Simulation summary

Mo₄AlGeC₂ [P6̄m2, hexagonal], Sb_{Ge} defect, 1 of 4 replaced
functional: PET-MAD-S 1.6 (machine-learned potential)
ΔE_sub: 0.81 eV

Cu4Zn2SiGeS8 [Amm2]
functional: MACE-MPA-0 (machine-learned potential)
speed of sound (shear waves, polycrystal): 2.786 km s⁻¹
Debye temperature from elastic wave velocities: 349.2 K

Mn₃Co₂(001) slab [C2/c, monoclinic], 11.7 Å thick
functional: GGA-PBEsol
remark: doubtful
surface energy per unit area: 3.79 J/m2

SrLa₂O₄ [Fd3̄m, cubic], Ba_{La} defect, 1 of 8 replaced
functional: r²SCAN
a-axis length: 10.38 Å
average distance from the impurity site to the 6 nearest atoms: 2.625 Å
atomic volume change ΔΩ/Ω0: 1.585 %

Pb₃SeTe₂(010) slab [Pmmn, orthorhombic], 6.4 Å thick
functional: SG4
electron affinity χ: 3.22 eV

Cd₃SnSe₄ [P4/mmm, tetragonal], Sn_{Cd}× defect (site 2 of 2), calculated in a cell of 32 atoms
functional: r²SCAN
DOS within ~0.4 eV of EF: 0.150 states/eV per atom

ScAu₂Zn(110) slab [Fm3̄m, cubic], 9.2 Å thick
functional: r2SCAN+D3(BJ)-ATM
surface energy per unit area: 1.33 J/m2

Sc₆As₅Se(010) slab [C2/m, monoclinic], 5.7 Å thick
functional: r2SCAN+rVV10+SOC
work function φ: 4.03 eV

Sc₆InS₄ [P2₁/m, monoclinic], Scᵢ× defect, vs. pure elements, 44 atoms/cell
functional: GGA-PBEsol
formation energy E_f: 3.31 eV

Si₂CGe [Pmc2₁, orthorhombic], Al_{Si} defect (site 1 of 4), 1 of 16 replaced
functional: r²SCAN
ΔE_sub: -0.76 eV

Ta5Pd [Cmmm], (100) surface, 4.6 Å film
functional: GGA-PBEsol
DOS within ~0.2 eV of EF: 1.253 states/eV per atom

MgGeP2 [I-42d], Cd substituting for Ge, 1 in 8
functional: GGA-PBEsol
ΔE_sub: 2.04 eV

Co3Ag2Cu2 [R3m], (11-20) surface, 5.2 Å film
functional: GGA-PBEsol
DOS within ~0.2 eV of EF: 0.822 states/eV per atom
spin polarisation near the Fermi level: -53.25 %
highest spin moment of any atom: 1.853 Bohr magnetons

Pd₄SiP(110) slab [I4₁/amd, tetragonal], 4.0 Å thick
functional: r²SCAN
avg. NN distance rNN: 2.394 Å
slab thickness d between the centres of the outermost atoms: 1.915 Å
shortest interatomic distance d_min: 2.374 Å

Ba4BiSe2 [I41/amd], neutral Se vacancy, 28-atom cell, from the pure elements
functional: r²SCAN
formation energy E_f: 4.93 eV

Mg₃Zn₄Cd₂Se₉ [Cm, monoclinic]
functional: r²SCAN
hole effective mass mh* harmonically averaged over directions: 0.351 m_0
mixing energy relative to MgCd₂Se₃ and MgZn₂Se₃ in the P3m1 structure: -0.290 meV atom⁻¹

Cs4CdZnPb2 [C2/m], Ag substituting for Cd, 1 in 4
functional: PET-OMat-S (machine-learned potential)
ΔE_sub: 0.29 eV

Ca₂Pd₂Ga [C2/c, monoclinic]
functional: r2SCAN+D3(BJ)
DOS within ~0.2 eV of EF: 0.292 states/eV per atom

Be₂Re(101̄0) slab [P6₃/mmc, hexagonal], 3.8 Å thick
functional: PBEsol+SOC
remark: doubtful: it includes the strain energy of another functional's geometry
surface energy per unit area: 3.89 J/m2

VH₄O₂I₂ [C2/m, monoclinic]
functional: r²SCAN
magnetization M: 0.33 μB/atom

RbTlIn₂Cl₄ [P2/m, monoclinic]
functional: optB88-vdW
Voigt–Reuss–Hill shear modulus: 7.21 GPa
E_Hill: 19.41 GPa
polycrystalline Poisson's ratio ν (Hill average): 0.347
longitudinal sound velocity vl (polycrystalline): 2.751 km s⁻¹
speed of sound (shear waves, polycrystal): 1.331 km s⁻¹
Debye temperature from elastic wave velocities: 137.8 K

Ti4W4Co4NiPt3 [Immm]
functional: r²SCAN
heat of formation: -0.20 eV atom⁻¹

IrCoGe2 [Fm-3m]
functional: BEEF-vdW
remark: doubtful: the average over energy may be far from the value at the Fermi level itself, and can even change the other way
DOS within ~0.4 eV of EF: 0.587 states/eV per atom
spin polarisation near the Fermi level: -24.24 %

Cd3O2Cl2 [P21/c], (010) surface, 10.1 Å film
functional: HSE
ionization potential: 7.08 eV

iridium(IV) oxide (IrO₂) [P4₂/mnm, tetragonal]
functional: DFT-LDA
DOS within ~0.4 eV of EF: 0.468 states/eV per atom

L12 TiRh₃
functional: BEEF-vdW
DOS within ~0.4 eV of EF: 0.942 states/eV per atom

CdAlCl₄ [P1̄, triclinic], two-dimensional (2D) nanosheet, 1 layer thick
functional: HSE06+D3
cleavage energy: 0.11 J/m2

Zr₃Ti₂N₅ [I4/mmm, tetragonal]
functional: HSE
DOS within ~0.2 eV of EF: 0.340 states/eV per atom

CoZnSn, (100) film, about 10 Å thick (on the ordered crystal's own axes), with Cu for the outermost Co
functional: GGA-PBEsol
avg. NN distance rNN: 2.474 Å
separation of the outermost nuclei along the surface normal: 8.771 Å
shortest interatomic distance between a substituted site and the remainder of the film: 2.492 Å

BaSnBi₂ [Cmcm, orthorhombic]
functional: MACE-MPA-0 (machine-learned potential)
cell volume per atom: 36.0 Å^3/atom

Ba₂ZnNAs [P2₁/m, monoclinic]
functional: GGA-PBEsol
frequency of the lowest Γ-point optical mode (negative values denote imaginary frequencies): 53.22 cm⁻¹

La₂PdAs₂ [P6₃/mmc, hexagonal]
functional: GGA-PBEsol
DOS within ~0.4 eV of EF: 0.265 states/eV per atom